Simulation summary

r2SCAN molecular dynamics gives the recoil ejection of TiF from the surface of surface obtained by adding 2.8 F atoms per nm² to the bare (100) face of TiN (COM kick to TiF along the outward normal, E_recoil = 8.526 eV, 5 Ti-N bonds to slab, group's Ti at depth 1.82 Å from topmost atom, A_cell = 0.71 nm², T = 0 K, one run) a normal translational energy of TiF at t = 153.4 fs of 0.35 eV.